* Ar at the bcc Mo Σ19 (116)[1-10] symmetric tilt boundary, energetically preferred interstitial position, 0.61 nm² of boundary area per solute atom: r2SCAN meta-GGA (remark: this method missed its lab check) segregation energy relative to a substitutional site in bulk Mo (negative = favorable segregation) -2.35 eV